DFT results

r²SCAN+SOC gives the (010) surface of RuB (ruthenium monoboride) in No. 71 (t_film = 9.8 Å) a density of states within about 0.2 eV of the Fermi level of 0.465 states/eV per atom.

DFT-HSE06 predicts that a Va_Ba[0] center in BaHfS3 (barium hafnium sulfide) in No. 63 (30-atom host supercell, chemical potentials taken from the elemental phases) (remark: doubtful: it includes the strain energy of another functional's geometry) has a defect formation energy of 7.24 eV.

DFT-r2SCAN predicts that a 2D sheet of hexagonal boron nitride (2 ML) has an ionization potential of 6.07 eV.

DFT-PBEsol gives a Va_Mo[0] center (site 2 of 3) in Mo5V3N8 in No. 164 (32-atom host supercell, chemical potentials taken from the elemental phases) a defect formation energy of 1.40 eV.

HSE12s gives a 2D sheet of Pt3SnS8 in No. 10 (2 ML) an ionization potential of 6.76 eV.

DFT-PBEsol gives the (100) surface of CaCu2As2 in P4/nmm (6.2 Å film) a work function of 4.35 eV.

DFT-PBEsol predicts that a Pt_Ag center (10-fold site) in AgSrO2 in No. 12 (1 in every 6 substituted) has a substitution energy of -0.62 eV.

SevenNet-l3i5 (machine-learned potential) gives SnGe4 in I41/a a bulk modulus of 55 GPa.

vdW-DF3-opt2 gives the (100) HgCd2S2Se surface in No. 36 (t_film = 12.6 Å) an ionization potential of 5.87 eV.

BLYP predicts that a Sb_P center in In4NPAs2 in No. 6 (1 in every 4 substituted) (remark: doubtful: it includes the strain energy of another functional's geometry) has a substitution energy of 0.78 eV.

r²SCAN-L gives ZnPtHf in No. 189 (remark: doubtful: it includes the strain energy of another functional's geometry) an energy of formation of -0.79 eV per atom.

DFT-r2SCAN gives Si substituting for Sb (site 3 of 7) in In2Ga5Sb7 in Cm (1 in 21) (remark: doubtful) a substitution energy of 0.85 eV.